Computed values

compound; space group; theory; result
Li2CoSiO4; Pna21; r²SCAN+U; compression modulus 97 GPa
Ti5Ga2C3; R-3m; Meep, on r²SCAN; "WGP ER (λ = 365 nm) 30.0 dB; wire-grid polarizer transmittance at 365 nm 65 %"